* HfO2 in Pca21, F on O's site next to La on Hf's site, charge +1, spin 1/2, on the O site with 3 Hf at a mean 2.10 Å, about C1 symmetry, nucleus: F with 2 Hf at 2.11 to 2.18 Å and 1 La at 2.46 Å, part of the defect, 3.41 Å from the atom with the most spin: HSE06 (remark: a lower, rearranged state exists; the electron may be partly the host's own) net spin on the atom (in its Voronoi cell) 0.000 electrons
* 4H-SiC, Ir_Si defect, 4H polytype, charge -1, spin 1, on the hexagonal site of Si, about Cs symmetry, nucleus: Si with 4 C at 1.85 to 1.90 Å, 3.11 Å from the atom with the most spin, mean of 2 alike: DD-PBE0 on HSE06 geometries (remark: the ground state is unsure) net spin on the atom (in its Voronoi cell) 0.042 electrons
* diamond cubic Si, nearest-neighbor Bi_Si–C_Si pair, charge 0, spin 1/2, about C3v symmetry, nucleus: Si with 4 Si at 2.35 to 2.36 Å, 5.6 Å from the atom with the most spin, mean of 3 alike: HSE06 net spin on the atom (in its Voronoi cell) 0.009 electrons, net s spin on the atom (in its PAW sphere) 0.002 electrons, net p spin on the atom (in its PAW sphere) 0.002 electrons